Simulation summary

According to r2SCAN+rVV10 with HSE06 band edges, P21/c NdPO4(001) on P42/mnm SnO2(110) (remark: 4f levels left out) has a valence band discontinuity ΔE$_v$ (positive if higher in NdPO$_4$) of -0.223 eV and a conduction band discontinuity ΔE$_c$ (positive if higher in NdPO$_4$) of 4.44 eV.
According to r2SCAN+rVV10 with HSE06 band edges, P-3m1 Nd2O3(0001) on R-3m Ba3P2O8(0001) (remark: 4f levels left out) has a valence band discontinuity ΔE$_v$ (positive if higher in Nd$_2$O$_3$) of 0.232 eV and a conduction band discontinuity ΔE$_c$ (positive if higher in Nd$_2$O$_3$) of -1.55 eV.
According to r2SCAN+rVV10 with HSE06 band edges, cubic CdS(110)/cubic AlAs(110) has a valence band discontinuity ΔE$_v$ (positive if higher in CdS) of -1.03 eV and a conduction band discontinuity ΔE$_c$ (positive if higher in CdS) of -0.902 eV.
According to r2SCAN+rVV10 with HSE06 band edges, trigonal SiO$_2$(01-11)/rock-salt CdO(100) has a valence band discontinuity ΔE$_v$ (positive if higher in SiO$_2$) of -2.06 eV and a conduction band discontinuity ΔE$_c$ (positive if higher in SiO$_2$) of 4.92 eV.